Calculated properties

At the r2SCAN+rVV10 level, the etch step (*Si)(*SiH)2Si• + NF3(g) → (*Si)(*SiH)2SiF + NF2(g) (the dangling bond taking F from NF3) on hydrogen-terminated silicon (110) with one Si-H bond per top-layer atom (cell area 1.25 nm²) shows a change in outward dipole moment per cell from the initial surface to the transition state of 0.01 e Å, a Hirshfeld charge of the reacting Si in the TS of 0.05 e, a Hirshfeld charge of the reacting N in the TS of 0.20 e, a Hirshfeld charge of the reacting F in the TS of -0.12 e and a change in outward dipole moment per cell after the reaction step and removal of any gaseous product, relative to the surface before the step of -0.09 e Å. At the HSE06 level, a F substitutional on O (FO) in tungstic oxide (WO3) (P2_1/c, monoclinic) (4e site, 2-fold W coordination, ⟨d⟩ = 1.91 Å) (remark: a less sure level; the host's gap is unsure; this method missed its lab check) shows a charge-state transition level (1+/0) under the CBM of 0.25 eV.